At the r2SCAN level, spinel ZnIn2O4 (space group Fd-3m) (at 600 K) shows a lattice thermal conductivity of 8.1 W/m·K, a lattice thermal conductivity without isotope scattering of 8.1 W/m·K, a lattice thermal conductivity κL for 100 nm grains of 4.8 W/m·K, a lattice component of thermal diffusivity of 2.6 mm²/s, an isochoric heat capacity per unit volume of 3.07 MJ/(m³ K) and a mode-heat-capacity-weighted average anharmonic linewidth as a percentage of frequency of 3.5.

According to r2SCAN+rVV10, Cs4Pa3US12 (space group Im-3m) (at 300 kelvin) has an ω at 50% κph accumulation of 68 cm-1 and an ω at 90% κph accumulation of 117 cm-1.